{"formula": "rutile SnO2", "sg": "P4_2/mnm", "case": "Mo_Sn center, q = +2, defect density 1×10²⁰ cm⁻³, without phonon-carrier scattering", "xc": "r²SCAN + T-matrix and Boltzmann transport", "remark": "this method missed its lab check on dopants that give free carriers; the defect's scattering is probably a little low; the change in the bonds probably reaches beyond the atoms calculated", "average rate of phonon scattering by defects at 1.5 THz from bond-stiffness changes alone [ns⁻¹]": 1.7, "average rate of phonon scattering by defects at 2 THz from bond-stiffness changes alone [ns⁻¹]": 54, "average rate of phonon scattering by defects at 3 THz from bond-stiffness changes alone [ns⁻¹]": 65, "average rate of phonon scattering by defects at 4 THz from bond-stiffness changes alone [ns⁻¹]": 73, "average rate of phonon scattering by defects at 6 THz from bond-stiffness changes alone [ns⁻¹]": 64, "average rate of phonon scattering by defects at 8 THz from bond-stiffness changes alone [ns⁻¹]": 120}
{"formula": "CH3NH* → CH2NH* + H* on the Si-terminated Mo5Si3(110) surface", "xc": "r²SCAN+rVV10//rev-vdW-DF2", "remark": "not checked against measurements", "ΔE_r (each adsorbed species calculated separately) [eV]": -0.02}
{"formula": "the reaction AlH(CH3)2* → AlH(CH3)* + CH3* on Al/Sc-terminated Al3Sc(111) precovered with 16.4 Al per nm²", "case": "1.16 nm² cell", "xc": "harmonic transition-state theory on RPBE//rev-vdW-DF2", "remark": "the surface itself rearranges; an adsorbed state may be short-lived; counts from the reactant's rearranged layer", "base-10 logarithm of the per-site reverse rate constant in s⁻¹ at 300 °C and unit coverages": 6.8}
{"formula": "reaction cod* → cyclo[CH2CH2CHCHCH2CHCHCH]* + H* on Cu(111)", "case": "cod: 1,5-cyclooctadiene", "xc": "rev-vdW-DF2", "remark": "not checked against measurements", "ΔE_r (each adsorbed species calculated separately) [eV]": 0.42}
{"formula": "adsorbate-free W (110) facet", "case": "N atom (in C8H22MoN4; bonded to 2 C and Mo, and to W of the surface; N-C 1.44 to 1.46 Å, N-Mo 2.29 Å, N-surface W 2.14 Å; one of 2 alike) of reacted Mo(NMe2)4 (split into C8H22MoN4 (on W) and 2 × H (on W)), surface coverage 0.88 nm⁻²", "xc": "r²SCAN ΔSCF on r²SCAN+rVV10 geometries", "remark": "not checked against measurements; other products may be lower", "core-level N 1s binding-energy shift (relative to N bonded to 2 C and Mo in gaseous Mo(NMe2)4, after adding the adsorbate-free surface's work function) [eV]": -0.22, "initial-state part of the N 1s shift (relative to N bonded to 2 C and Mo in gaseous Mo(NMe2)4, after adding the adsorbate-free surface's work function) [eV]": 2.30, "final-state (screening) part of the N 1s shift (relative to N bonded to 2 C and Mo in gaseous Mo(NMe2)4, after adding the adsorbate-free surface's work function) [eV]": -2.52}
{"formula": "+2 charge state of the peroxide created when holes self-trap in amorphous 10:1:1 In-Ga-Zn oxide", "case": "on atoms near (within a few Å of) an O site of the highest valence state, which started with one Ga bond of 1.89 Å and In bonds of 2.10, 2.25 and 2.38 Å", "xc": "DD-PBE0", "remark": "a learned potential made the glass; not checked against measurements, and a related check on crystals missed; a single hole may be bound too weakly; one site in one model; includes a lasting rearrangement of the glass", "(+2/+1) CTL below the CBM [eV]": 1.09, "(+2/+1) CTL above the VBM [eV]": 1.76}
{"formula": "gaseous SFBr", "case": "name: bromofluorosulfur", "xc": "ωB97M-V//ωB97X-D3(BJ)", "remark": "not checked against measurements", "ionization energy without geometry relaxation [eV]": 9.64, "vertical EA [eV]": 0.20, "electron affinity E(optimized neutral) − E(optimized anion) [eV]": 1.86, "VDE (anion) [eV]": 3.67}
{"formula": "anatase-type TiO2 containing 1 oxygen vacancy and 1 Ti-site Ca for every 16 formula units", "case": "most stable of the configurations tested, unstressed, P1 space group, axes in the ideal anatase setting with a ≤ b", "xc": "PBEsol", "remark": "not checked against measurements; functionals give different space groups", "unit-cell edge length a [Å]": 3.777, "unit cell parameter b [Å]": 3.784, "unit cell parameter c [Å]": 9.803, "formula unit volume V_fu [Å³]": 35.02, "largest absolute difference between a cell angle and 90° [°]": 0.1}
{"formula": "amorphous Si36N22C28H54 (SiCN:H, [H] = 39 at.%)", "case": "reaction Si-N + H2O → Si-OH + H-N of one molecule with one Si-N bond, for one representative 1.72 Å Si–N bond, attacked Si coordinated by 4 N, leaving N by 3 Si, at 120° and 127° to the breaking bond", "xc": "r²SCAN+rVV10", "remark": "this method missed its lab check on reaction energies; the glass is a bond-switching model; other bonds change too; the attacked bond doesn't fully break", "overall reaction energy from the free gas molecule and guest-free glass to the product (negative if downhill) [eV]": 0.92}
{"formula": "amorphous HfF4", "case": "reaction Hf(C2H5)* + F* + C2H6(g) → Hf(C2H5)2* + HF(g) at a top Hf atom (originally bonded to 6 F), 1.39 nm² cell", "xc": "r²SCAN+rVV10", "remark": "not checked against measurements; one site of one small amorphous model", "energy of reaction for ligand uptake [eV]": 2.34}
{"formula": "SiGe (space group F-43m) doped with Pb to 1.5×10²¹ cm⁻³ (6.25% substitution of Ge)", "case": "ordered alloy, periodically repeated neutral dopants, lattice constants fixed at the undoped r2SCAN values, no SOC", "xc": "TASK on r²SCAN geometries", "remark": "not checked against measurements", "dopant-induced VB edge shift (host-core reference) [eV]": 0.097, "Bloch character retained by the valence band edge [%]": 95, "Pb character at the top of the valence band [%]": 6.6, "CBM energy of the doped crystal relative to the pristine CBM, after alignment at the host cores [eV]": -0.012, "conduction-band-edge spectral weight after doping [%]": 95, "fraction of the conduction band edge state on lead [%]": 5.1}
{"formula": "reaction of [Ga(H2O)6]³⁺ with CHN4⁻ in water to give [Ga(CHN4)(H2O)5]²⁺ and H2O", "case": "ligand, in any protonation state: tetrazolate", "xc": "LC-ωPBE-D3(BJ)/SMD//B3LYP-D4 with no outer waters", "remark": "the same calculation in ωB97M-V/SMD missed its lab check; the method's mean absolute error on like measurements is 8.8 log units", "binding constant expressed as log10 K at 25 °C": 10.5}
{"formula": "heavily doped β-Ga2O3 (C2/m) in which Sb occupies 2.5% of the Ga positions (N_Sb = 9.5×10²⁰ cm⁻³)", "case": "periodically repeated neutral dopants, site with 6 O neighbors and point symmetry m, r2SCAN lattice constants of the pristine host, no SOC", "xc": "LAK on r²SCAN geometries", "remark": "not checked against measurements; one dopant per cell can't show mixed charge states", "number of itinerant carriers in the host bands per dopant": 0.00}
{"formula": "cleavage of adsorbed cyclo[CH(SiH3)CHCHCHCH] into adsorbed cyclopentadienyl and adsorbed SiH3 on the Si-terminated TaSi2(10-12) surface", "xc": "rev-vdW-DF2", "remark": "this method missed its lab check; an adsorbed state has a lower form, perhaps behind a barrier", "activation energy (E_a) relative to the adsorbed reactant state [eV]": 0.26}
{"formula": "rhombohedral Mo6SbS8", "sg": "R-3", "case": "r2SCAN-optimized geometry", "xc": "r²SCAN + spin-orbit coupling + Boltzmann transport with a constant mean free path", "remark": "not checked against measurements", "transverse Lorentz-force magnetoresistance Δρ/ρ (mean over three axes, B × MFP = 100 T nm) [%]": 1.5, "transverse Lorentz-force magnetoresistance Δρ/ρ (mean over three axes, B × MFP = 1000 T nm) [%]": 42, "orbital contribution to the longitudinal magnetoresistance at Bλ = 100 T nm, averaged over x, y and z [%]": 0.86, "orbital contribution to the longitudinal magnetoresistance at Bλ = 1000 T nm, averaged over x, y and z [%]": 22}
{"formula": "amorphous Si2N2O surface with 1.7 NH2/nm², 3.4 OH/nm² and 3.4 NH/nm²", "case": "etch step (*NH)2(*O)Si(OH) + HF(g) → (*NH)(*O)SiF(OH) + *NH2 (HF breaking the Si-N back bond), site: Si, initial bonds: O 1.62 Å, O 1.66 Å, N 1.70 Å, N 1.73 Å, bond broken: 1.73 Å, cell area: 1.18 nm²", "xc": "transition-state theory on HSE06-D3(BJ)//r²SCAN+rVV10", "remark": "r2SCAN+rVV10 missed its lab check on barriers; a higher saddle may lie on the way; its edge-sharing tetrahedra may be unusually reactive; one patch of a glass that a learned potential made; one site of one small amorphous model; the surface is metastable, as it has a lower form", "log10 of the reaction rate per free site in s⁻¹ from the gas phase at 1 Torr and 250 °C": -1.0, "log10 of the reaction rate per free site in s⁻¹ from the gas phase at 1 Torr and 600 °C": 0.2, "log10 of the forward rate constant (s⁻¹) at 25 °C, starting from the adsorbed reactant": -6.6, "log10 of the forward rate constant (s⁻¹) at 250 °C, starting from the adsorbed reactant": 1.5, "log10 of the forward rate constant (s⁻¹) at 600 °C, starting from the adsorbed reactant": 5.8}
{"formula": "borophosphosilicate glass with a 3:2:14 molar ratio of boron to phosphorus to silicon (model composition Si28B6P4O75)", "case": "reaction B-O + HF → B-F + H-O of one molecule with one B-O bond, at one 1.36 Å bond of the attacked BO3 unit, selected for low transition-state energy, the leaving O bridging 1 B and 1 Si at an angle of 139°", "xc": "transition-state theory on r²SCAN+rVV10", "remark": "not checked against measurements; the glass is a bond-switching model; the attacked bond doesn't fully break; no tunnelling or back reaction", "log10 of the pre-exponential factor in s⁻¹ at 900 °C, including the zero-point contribution": 12.8}
{"formula": "dissociative electron attachment to gas-phase SeH(NH2) producing SeH⁻ and NH2", "xc": "B2GP-PLYP-D3(BJ)//ωB97X-D3(BJ)", "remark": "not checked against measurements", "thermodynamic threshold (T = 0 K) [eV]": 0.21}
{"formula": "wurtzite AlN", "case": "Sr_Al center", "xc": "DD-RSH-CAM", "remark": "a lower state may be missing; this method missed its lab check on levels", "E_ZPL (electron capture, initial charge 0) [eV]": 4.41, "lattice relaxation energy for electron capture by the 0 charge state [eV]": 0.84, "⟨ħω⟩ (e⁻ capture, initial q = 0) [meV]": 74, "lower-bound Huang-Rhys factor for capture of an electron by the defect with charge 0": 11.4, "classical activation energy for non-radiative electron capture by a centre of charge 0 [eV]": 3.78, "luminescence peak if a centre of charge 0 captures an electron radiatively [eV]": 3.57}
{"formula": "orthorhombic Pd3Bi", "sg": "Pmma", "case": "r²SCAN geometry, cell setting with c < b < a", "xc": "LAK", "ρ₀λ product along a (constant mean free path approximation) [×10⁻¹⁶ Ω m²]": 20.2, "ρ₀λ product along b (constant mean free path approximation) [×10⁻¹⁶ Ω m²]": 24.4, "c-axis ρ₀λ figure of merit in the constant-mean-free-path approximation [×10⁻¹⁶ Ω m²]": 14.3, "ρλ product (constant mean free path, from the direction-averaged conductivity) [×10⁻¹⁶ Ω m²]": 18.7}
{"formula": "polar orthorhombic (Pca21) Hf0.5Zr0.5O2 with Ti on 6.25% of the cation sites", "case": "clamped to the polar phase's (001) plane at +3% biaxial strain, in its own lowest orientation, one quasi-random Hf15Zr15Ti2O64 cell", "xc": "r²SCAN+rVV10", "effective coordination number around O": 3.2, "mean bond distance of O to its bonded neighbours [Å]": 2.124}
{"formula": "m-ZrO2 (111) slab in vacuum (P21/c, 5 cation layers)", "case": "double-sided NH3 adsorption, 1 per side per 49 Å² cell", "xc": "LDA on r²SCAN+rVV10 geometries", "remark": "not checked against measurements", "γ_surf (mean of both faces, relative to the crystal and free NH3 at 0 K) [J m-2]": 0.95, "formation energy relative to monoclinic P21/c bulk and gas-phase NH3 at 0 K [meV per cation]": 292.0, "E_ads per NH3 on the clean slab (negative if exothermic) [eV]": -1.765}
{"formula": "electron-induced heterolytic cleavage ZnCl2(C2H4) → ZnCl(C2H4)⁺ + Cl⁻ in the gas phase", "xc": "ωB97M-V//ωB97X-D3(BJ)", "remark": "not checked against measurements", "thermodynamic threshold (T = 0 K) [eV]": 7.46}
{"formula": "rupture of the Si–O bond of SiH2(SiH3)-OH, a molecular model of silicon, by H3PO4 in aqueous medium", "case": "3 additional explicit water molecules, 1 M etchant, associative mechanism", "xc": "r²SCAN-D4/SMD//B3LYP-D4", "remark": "this method missed its lab check", "maximum Gibbs energy rise from the reactants or any minimum to a later transition state at 25 °C [kJ mol⁻¹]": 49.6, "log10 of the Eyring rate constant per bond (s⁻¹) at 25 °C and 1 M etchant": 4.1}
{"formula": "diamond cubic Si", "sg": "Fd-3m", "case": "(V_Si–O_i) defect complex, charge +1, spin 1/2, about C2v symmetry, nucleus: Si with 4 Si at 2.35 to 2.37 Å, 3.63 Å from the atom with the most spin, mean of 4 alike", "xc": "DD-PBE0 on HSE06 geometries", "atomic spin population (Voronoi partitioning) [electrons]": 0.017}
{"formula": "Br-transfer step from adsorbed BHBr to the Mo(110) surface, BHBr* → BH* + Br*", "xc": "r²SCAN+rVV10//rev-vdW-DF2", "remark": "the same calculation in rev-vdW-DF2 missed its lab check", "activation energy (E_a) relative to the adsorbed reactant state [eV]": 0.07}
{"formula": "interstitial N at the coincidence interface of NiAl(110) with bcc Ta(110)", "case": "Γ = 1/0.70 atoms/nm², 2:3 interface supercell, twisted by 0°, Ta lattice strained 0.1% and 0.1%", "xc": "RPBE", "remark": "the same calculation in r2SCAN missed its lab check; an idealized interface, with no sites tried inside the Ta; the conductor would break within itself first", "Rice-Wang ΔW_sep per solute, solute retained on the cleaved NiAl surface (< 0 embrittling) [eV]": 2.24}
{"formula": "bond scission in a free IrCl(OH) molecule to form IrCl and OH", "xc": "r²SCAN-D4//ωB97X-D3(BJ)", "remark": "not checked against measurements", "BDE(0 K) [eV]": 3.98}
{"formula": "vacancy-compensated Be-doped zinc-blende Al0.67Sc0.33N (12.5% of cation sites substituted, 4.17% of N sites vacant)", "case": "relaxed lattice parameters and positions (zero stress), one Al26Sc16Be6N46 SQS, no configurational averaging", "xc": "r2SCAN", "remark": "not checked against measurements", "unit-cell edge length a [Å]": 4.513}
{"formula": "α-Al2O3", "sg": "R-3c", "case": "N_i center, defects of charge -3, no scattering by free electrons or holes, mean over crystal directions", "xc": "HSE06 (partly with r²SCAN force constants) + T-matrix and Boltzmann transport", "remark": "the same calculation in r2SCAN missed its lab check on dopants that give free carriers; the defect's scattering is probably a little low", "lattice heat conductivity for 1 × 10¹⁷ defects per cubic centimetre at room temperature [W/(m K)]": 37.3, "lattice component of the thermal conductivity at room temperature with 1 × 10¹⁸ defects per cm³ [W/(m K)]": 37.1, "300 K lattice thermal conductivity at a defect density of 1E19 cm-3 [W/(m K)]": 35.5, "lattice heat conductivity for 1 × 10²⁰ defects per cubic centimetre at room temperature [W/(m K)]": 26.9, "κ_lat(300 K) at a defect concentration of 1×10²¹ cm⁻³ [W/(m K)]": 14.3}
{"formula": "H2O(ad) + O(ad) → 2 OH(ad) on NbSi2(10-12) (Si termination)", "xc": "harmonic transition-state theory on RPBE//rev-vdW-DF2", "base-10 logarithm of the per-site reverse rate constant in s⁻¹ at 300 °C and unit coverages": 6.5}
{"formula": "alpha-quartz SiO2", "case": "(N_O–N_O) defect complex, charge +1, spin 1/2, about C1 symmetry, nucleus: N with 1 N at 1.38 Å and 2 Si at 1.85 to 1.86 Å, part of the defect, 1.38 Å from the atom with the most spin", "xc": "PBEsol on HSE06 geometries", "¹⁴N isotropic hyperfine coupling constant [MHz]": 11.9, "b(¹⁴N) in A∥ = a + 2b [MHz]": 22.6, "¹⁴N NQCC [MHz]": 3.80, "atomic spin population (Voronoi partitioning) [electrons]": 0.429}